Computed values

| crystal | space group | case | method | isotropic surface stress f (tensile positive) [N/m] |
|---|---|---|---|---|
| (110) BiK2Sn surface | Pbcm, #57 | top layer K, then K and K | r2SCAN+rVV10 | 0.2 |